DFT results

PtAgCu2 [Pmm2] by PBEsol -> V/N 13.7 Å³ per atom
Co2NiSi6 [C2/m], neutral oxygen interstitial, 36-atom cell, from the pure elements by LDA (remark: doubtful: it includes the strain energy of another functional's geometry) -> ΔEf -1.76 eV